Computed values

β-Si₃N₄ (0001) surface with NH₂ and NH densities of 6.0 and 6.0 nm⁻², respectively, reaction Hf-N-H* + TaCl5 → Hf-N-TaCl4* + HCl (next cycle's ligand exchange; following N-H* + HfCl4 → N-HfCl3* + HCl and then N-HfCl3* + NH3 → N-HfCl2(NH2)* + HCl and then N-HfCl2(NH2)* + NH3 → N-HfCl(NH2)2* + HCl and then N-HfCl(NH2)2* + NH3 → N-Hf(NH2)3* + HCl; the grafted Hf is bonded to one N and two NH2 of the surface), 1.50 nm² surface cell / rev-vdW-DF2//r²SCAN+rVV10 (remark: r2SCAN+rVV10 missed its lab check on barriers; a higher saddle may lie on the way; other bonds change too; the path ends above the lowest product, and the step's own rise may be far lower) / E_a,overall incl. desorption (largest energy increase from any state to a later one): 1.62 eV
H diffusion into the Si/Ti-terminated TiSi(210) surface, axes b < c < a, 1.0 H atoms/nm², from its most stable site on the surface to that up to 2.15 Å deep / rev-vdW-DF2 (remark: not checked against measurements) / overall barrier height excluding zero-point energy: 0.49 eV / ZPE correction to the activation energy: 0.01 eV / frequency factor at 300 °C: 8.9e+12 s⁻¹
hydroxylated α-Al₂O₃(0001) surface bearing 15.3 bridging OH per nm², reaction O-H* + Ta(NtBu)(NMe2)3 → O-Ta(NtBu)(NMe2)2* + HNMe2 (first ligand exchange), 1.37 nm² supercell / r²SCAN+rVV10 (remark: this method missed its lab check on barriers; a lower path may exist; includes a rearrangement after desorption) / overall ΔE‡ including the desorption step (greatest rise from any state to any that follows it): 0.78 eV
AlN(101̄0) fully covered by NH₂ on the top Al sites and H on the top N sites, one per site, reaction N-H* + N-AlCl2* → (N)2AlCl* + HCl (later ligand exchange; following N-H* + AlCl3 → N-AlCl2* + HCl; the grafted Al is bonded to one N and two NH2 of the surface), 0.93 nm² surface cell / r²SCAN+rVV10 (remark: this method missed its lab check on barriers; may be largely strain; other bonds change too; the path ends above the lowest product, and the step's own rise may be far lower; the saddle may be that of another motion) / E_a,overall incl. desorption (largest energy increase from any state to a later one): 3.19 eV